Calculated properties

Formula	Case	Functional	Result
loss of one H atom from adsorbed SiH3 to the surface, forming SiH2* and H*, on Si-terminated NbSi2(10-12)	-	rev-vdW-DF2	Si-H separation at the saddle point for the dissociating bond 2.27 Å; modulus of the imaginary harmonic frequency of the transition structure on a rigid slab 612 1/cm; q_ads(TS), net Bader charge -0.54 e; zero-point energy correction to the forward activation energy -0.11 eV
Si	substitutional iron atom (Fe_Si), lowest-energy configuration for each charge state	DD-r²SCAN	defect relaxation volume in charge state +1 at EF = E_VBM 1.1 Å³; defect relaxation volume in charge state +1 at EF = E_CBM -1.6 Å³; minimum dE_f/dε over defect orientations for biaxial tensile strain in the (001) plane, q = +1, EF at the VBM -52 meV/%; largest (most positive) strain derivative of the formation energy among defect orientations, (001) biaxial tension, charge state +1, Fermi level at the valence band maximum 77 meV/%; strain derivative of the defect formation energy for uniaxial stress along [110] (tensile strain positive), charge state +1, EF at the VBM, minimum over defect orientations -24 meV/%; maximum strain derivative of the defect formation energy over orientations, uniaxial tension along [110], charge state +1, Fermi level at the VBM 36 meV/%